Computed values

| formula | space group | case | theory | remark | electron effective mass m* [m_e] |
|---|---|---|---|---|---|
| WMoO₆ | #6 | - | rev-vdW-DF2 | doubtful | 0.73 |
| BaSrF₄ | #166 | - | PBE | - | 0.50 |
| Zn2GeSnN4 | Pc | - | PBE | - | 0.09 |
| HfZrSe₄ | #11 | sheet, 2 ML | optB88-vdW | doubtful | 0.36 |
| BiBr₃ | #162 | - | PBE+D3 | - | 0.48 |
| Mg3CdH6F2 | Amm2 | - | PBEsol | - | 0.50 |
| Cr₂I₂ClBr₃ | - | sheet | MS2 | doubtful | 6.75 |
| In₂AlGaO₆ | #146 | - | PBEsol | - | 0.23 |